Calculated properties

crystal & symmetry & case & theory & remark & result \\
\hline
CaIn2Sn2 & P-3m1 & - & HSE06 & - & average DOS within approximately ±0.2 eV of the Fermi level 0.184 states/eV per atom \\
HfScCu & I4mm & on the lattice of HfTiCu & AM05+SOC & - & average DOS within approximately ±0.2 eV of the Fermi level 1.247 states/eV per atom; mean Fermi speed 2.252 10⁵ m/s \\
Ga$_2$AlBSb$_4$ & P3m1, #156 & biaxial ε$_∥$ = -1%, (0001) plane & r2SCAN & - & average DOS within approximately ±0.2 eV of the Fermi level 0.029 states/eV per atom; E$_{strain}$ 2.312 meV per atom; ⟨σ$_∥$⟩ (tension positive) -1.430 GPa \\
Ti$_2$RhAl$_3$ & P3m1, #156 & - & MS-PBEl & - & average DOS within approximately ±0.2 eV of the Fermi level 0.581 states/eV per atom \\
Ta2NbRu & Fm-3m & - & r2SCAN & - & average DOS within approximately ±0.2 eV of the Fermi level 0.618 states/eV per atom; mean Fermi speed 5.075 10⁵ m/s; isotropically averaged Drude plasma energy 5.815 eV; (ρλ)_avg over directions 9.530 10⁻¹⁶ Ω m² \\
Sc$_4$PdNi$_2$Cu & R-3m, #166 & shear strain of +3% between the [0001] and [1-100] directions & PBEsol & - & average DOS within approximately ±0.2 eV of the Fermi level 0.665 states/eV per atom; E$_{strain}$ 2.225 meV per atom; τ$_{shear}$ 1.456 GPa \\
La$_2$PtPdP$_2$ & P-6m2, #187 & - & PBEsol & - & average DOS within approximately ±0.2 eV of the Fermi level 0.361 states/eV per atom; G$_{VRH}$ 49.17 GPa; Young's modulus E in the Hill approximation 129.8 GPa; C11 216.8 GPa; C12 107.6 GPa; C13 80.31 GPa \\
Sn$_2$TiSe$_4$Te$_2$ & C2/m, #12 & - & r2SCAN+D3(BJ)-ATM+SOC & - & average DOS within approximately ±0.2 eV of the Fermi level 0.315 states/eV per atom \\
Ti2Ag & I4/mmm & +2% uniaxial strain along [100] & rSCAN & - & average DOS within approximately ±0.2 eV of the Fermi level 0.536 states/eV per atom; mean Fermi speed 3.901 10⁵ m/s; E$_{strain}$ 2.595 meV per atom; uniaxial stress (tension positive) 2.333 GPa \\
Cu$_6$In$_2$N & Fm-3m, #225 & in the Ni$_6$In$_2$N lattice & AM05 & - & average DOS within approximately ±0.2 eV of the Fermi level 0.474 states/eV per atom \\
LaC & I-43m, #217 & - & SOGGA & - & average DOS within approximately ±0.2 eV of the Fermi level 1.033 states/eV per atom \\
Nb$_2$VMo & P4/mmm, #123 & - & r2SCAN+SOC & - & average DOS within approximately ±0.2 eV of the Fermi level 1.180 states/eV per atom; mean Fermi speed 4.661 10⁵ m/s \\
MoAu$_6$Zn & P4/mmm, #123 & - & PBEsol+SOC & doubtful: a missing or small moment may come from starting with too little spin, or none & average DOS within approximately ±0.2 eV of the Fermi level 0.941 states/eV per atom; largest local magnetic moment (spin contribution) 0.001 Bohr magnetons \\
D022 TaAl$_3$ & - & shear strain of +2.25% between the [100] and [001] directions & rSCAN & - & average DOS within approximately ±0.2 eV of the Fermi level 0.149 states/eV per atom; E$_{strain}$ 2.792 meV per atom; τ$_{shear}$ 2.549 GPa \\
WRu$_3$ & P6$_3$/mmc, #194 & - & WC & - & average DOS within approximately ±0.2 eV of the Fermi level 1.053 states/eV per atom \\
Sc4B2SbTe & P-6m2 & - & LDA & - & average DOS within approximately ±0.2 eV of the Fermi level 0.789 states/eV per atom \\
MoAs$_2$ & C2/m, #12 & - & optPBE-vdW & - & average DOS within approximately ±0.2 eV of the Fermi level 0.405 states/eV per atom \\
NiAs-type SnCu & - & biaxially strained by +2.4% in the (10-10) plane, cell otherwise fixed & TM & - & average DOS within approximately ±0.2 eV of the Fermi level 0.340 states/eV per atom; mean Fermi speed 11.25 10⁵ m/s; E$_{strain}$ 8.589 meV per atom; ⟨σ$_∥$⟩ (tension positive) 4.633 GPa \\
CoN & F-43m & -4.5% uniaxial strain along [110], other dimensions held & HSE06 & - & average DOS within approximately ±0.2 eV of the Fermi level 0.538 states/eV per atom; mean Fermi speed 6.130 10⁵ m/s; E$_{strain}$ 17.32 meV per atom; uniaxial stress (tension positive) -15.06 GPa \\
Pt$_3$PdSi$_2$ & Cm, #8 & - & vdW-DF3-opt2 & - & average DOS within approximately ±0.2 eV of the Fermi level 0.477 states/eV per atom \\
Ir$_2$CuZn & P4mm, #99 & - & LDA & doubtful: it relaxed to a cell whose proportions differ from the given one's by over 8% & average DOS within approximately ±0.2 eV of the Fermi level 0.852 states/eV per atom; mean Fermi speed 3.337 10⁵ m/s \\
CsCl-type InLa & - & - & WC & - & average DOS within approximately ±0.2 eV of the Fermi level 0.602 states/eV per atom; mean Fermi speed 3.295 10⁵ m/s \\
BaPtGe$_3$ & I4mm, #107 & - & r2SCAN+SOC & - & average DOS within approximately ±0.2 eV of the Fermi level 0.320 states/eV per atom \\
Au$_3$Ag$_3$Sn$_2$ & P-6m2, #187 & - & PBEsol & - & average DOS within approximately ±0.2 eV of the Fermi level 0.272 states/eV per atom \\
Ba2FeO3 & Immm & - & PBEsol & doubtful & average DOS within approximately ±0.2 eV of the Fermi level 0.320 states/eV per atom \\
BaSi$_2$ & P6/mmm, #191 & - & PBEsol & - & average DOS within approximately ±0.2 eV of the Fermi level 0.582 states/eV per atom; mean Fermi speed 5.675 10⁵ m/s; G$_{VRH}$ 30.86 GPa; Young's modulus E in the Hill approximation 78.39 GPa; energy difference ΔE with respect to the P-3m1 phase 20.29 meV per atom; Poisson's ratio ν$_H$ in the Hill approximation 0.270 \\
InBSb2 & P-4m2 & +2% uniaxial strain along [100] & vdW-DF-cx & - & average DOS within approximately ±0.2 eV of the Fermi level 0.117 states/eV per atom; E$_{strain}$ 1.938 meV per atom; uniaxial stress (tension positive) 1.185 GPa \\
ScCo$_3$B$_2$ & P6/mmm, #191 & +1% uniaxial strain parallel to [11-20] & HSE06 & - & average DOS within approximately ±0.2 eV of the Fermi level 0.269 states/eV per atom; E$_{strain}$ 1.004 meV per atom; uniaxial stress (tension positive) 3.480 GPa \\
TaZnAl$_2$ & P4/mmm, #123 & - & rev-vdW-DF2 & - & average DOS within approximately ±0.2 eV of the Fermi level 0.445 states/eV per atom; mean Fermi speed 6.148 10⁵ m/s \\
AgNi$_2$AlO$_4$ & I-42m, #121 & in the AgZn$_2$AlO$_4$ lattice & r2SCAN & doubtful: the run may have ended in a false, metastable or unconverged electronic or spin state & average DOS within approximately ±0.2 eV of the Fermi level 0.309 states/eV per atom; spin polarization P close to the Fermi level -99.35 % \\
RuCu$_4$ & I4/mmm, #139 & - & LDA & - & average DOS within approximately ±0.2 eV of the Fermi level 0.684 states/eV per atom \\
HfTaAl2 & Cmmm & on the lattice of TiTaAl2 & HSE06 & - & average DOS within approximately ±0.2 eV of the Fermi level 0.432 states/eV per atom; mean Fermi speed 6.014 10⁵ m/s \\